Simulation summary

Task: estimate the r2SCAN+rVV10 result for monoclinic V8MgO20 in No. 6.
Answer: magnetic moment 0.07 μB/atom

Task: estimate the r2SCAN+rVV10 result for monoclinic C12H18Al2Cl6S2 in No. 15.
Answer: energy above hull 57 meV/atom, cohesive energy 4.36 eV/atom and density 1.59 g/cm³

Q: What does r2SCAN+rVV10 give for the (102) facet of orthorhombic TeF4 in No. 19 (terminated by F over half a plane of F, TeF3 (out of Te2F3), F, F, Te2F2 (out of Te2F3), F, half a plane of F and F, from the bulk band edges)?
A: The ionization potential is 8.56 eV.

Task: estimate the DFT (r2SCAN) result for the (010) facet of orthorhombic Ga4NiTm in No. 63 (terminated by 2 Ga over Ga).
Answer: work function 4.16 eV

Q: What does PBE0 give for the C–Al complex (CB–AlB) in h-BN in No. 194?
A: The binding energy (positive if they attract) (Al_B(0) + C_B(+1) → Al_B–C_B(+1)) is 0.43 eV, the binding energy (positive if they attract) (Al_B(0) + C_B(0) → Al_B–C_B(0)) is 0.17 eV and the binding energy (positive if they attract) (Al_B(-1) + C_B(0) → Al_B–C_B(-1)) is 0.60 eV.

Task: estimate the r2SCAN+rVV10 with HSE06 band edges result for Cl on the O site (ClO) in triclinic C14H11LiO4 in No. 2 (2i site at (0.34, 0.28, 0.1)).
Answer: zero phonon line (hole capture at charge 0) 2.69 eV, relaxation energy (hole capture at charge 0) 0.93 eV, mean phonon energy (hole capture at charge 0) 90 meV, lower bound on the Huang Rhys factor (hole capture at charge 0) 10.3, classical barrier to nonradiative capture (hole capture at charge 0) 0.83 eV and emission peak if radiative (hole capture at charge 0) 1.76 eV

Task: estimate the DFT (r2SCAN) result for a random alloy of Y3Ru0.5Rh0.5 in Pnma.
Answer: formation energy -0.40 eV/atom

Task: estimate the DD-RSH-CAM result for Au on Ga's site in zinc-blende GaAs in F-43m (remark: further charges may be stable).
Answer: emission width at 300 K (hole capture at charge -2) 0.21 eV

Q: What does hybrid DFT (HSE06) give for the H–F complex (H_{i}–F_{O}) in bixbyite In2O3 in No. 206 (remark: shallow levels aren't counted)?
A: The only stable charge is 2 e.

Task: estimate the DFT (r2SCAN) result for the (110) facet of cubic Al3InAs4 in No. 215 (terminated by InAlAs2 over As, from the bulk band edges).
Answer: ionization potential 5.45 eV

Q: What does DFT (r2SCAN) give for the (100) facet of orthorhombic MoBi2O6 in No. 29 (terminated by O over half a plane of O, Mo, 2 Bi, half a plane of O and 3 O)?
A: The surface energy is 0.58 J/m2.

Q: What does DFT (r2SCAN) give for the (110) facet of cubic RuSeS in No. 198 (terminated by S over Ru2SeS, from the bulk band edges)?
A: The ionization potential is 5.46 eV.